[one-shot HSE06 on r2SCAN+rVV10 orbitals and geometries] freestanding anatase (I41/amd) TiO2 (001) slab with 6 cation layers, 2×2 cell, with 3 × (O replaced by 2 F) on each face per 57 Å² cell (remark: not checked against measurements; these methods wrongly put other TiO2 phases below rutile): energy relative to the bulk rutile (P42/mnm) phase and free HF and H2O at 0 K = -216.7 meV per cation, parent-crystal energy referenced to the bulk P42/mnm rutile phase = -90.5 meV per cation